DFT results

Within DFT (r2SCAN), interstitial Mg in amorphous Zn2SiO4 (in the 0 charge state, mean over the most stable site of each cell) (remark: this method missed its lab check; a learned potential made the glass; charge or spin leaves the guest in some cells) is found to have a NN distance around Mg of 1.99 angstrom.
Mg_Al at the perfect basal screw dislocation in AlN (P63mc) (Burgers vector 1/3⟨11-20⟩, line along ⟨11-20⟩, core structure: shuffle set, in the middle of a six-membered ring, one defect per 12.4 Å of line) was studied in DFT (r2SCAN), where its Mg nearest-neighbour distance at the dislocation core (q = -1) equals 2.06 angstrom, its Löwdin Q(Mg), core site, charge state -1 equals 1.66 e, its separation between the most favourable binding site and the centre of the dislocation core in charge state -1 equals 1.3 angstrom and its excess Voronoi cell volume in the defect-free core at its preferred segregation site (charge state -1) equals 3.4 %.